compound  symmetry  case  functional  result
LuPtSn  P-62m  biaxially strained by +1% in the (0001) plane  PET-MAD-S 1.6 (machine-learned potential)  E(ε) − E(0) 1.782 meV per atom; mean in-plane stress σ$_∥$ (positive = tensile) 1.376 GPa
Fe$_5$CoNi$_2$B$_8$  Pm  uniaxially strained by -1% along [100]  MACE-MPA-0 (machine-learned potential)  E(ε) − E(0) 0.491 meV per atom; uniaxial tensile stress (negative in compression) -2.045 GPa
cuprite (Cu$_2$O)  -  biaxially strained by +2.4% in the (001) plane  RPBE  E(ε) − E(0) 2.171 meV per atom
Sn2GeSe3  P-3m1  +4.5% shear strain between [11-20] and [0001]  PET-MAD-S 1.6 (machine-learned potential)  E(ε) − E(0) 7.232 meV per atom; shearing stress 1.988 GPa
TaPbSe$_2$  P-6m2  shear strain of +2.25% between the [0001] and [1-100] directions  PET-MAD-S 1.6 (machine-learned potential)  E(ε) − E(0) 0.173 meV per atom; shearing stress 0.112 GPa
wurtzite ZnS  P6$_3$mc  uniaxially strained by +0.8% along [11-20]  GGA-PBEsol  E(ε) − E(0) 0.317 meV per atom; uniaxial tensile stress (negative in compression) 0.746 GPa
NiPdGeSi  Pm  biaxially strained by +1% in the (100) plane  MACE-MPA-0 (machine-learned potential)  E(ε) − E(0) 1.578 meV per atom; mean in-plane stress σ$_∥$ (positive = tensile) 1.754 GPa
PdPt$_5$Ge$_3$  Amm2  shear strain of +5.4% between the [100] and [001] directions  PET-OMAD-S (machine-learned potential)  E(ε) − E(0) 8.985 meV per atom; shearing stress 3.463 GPa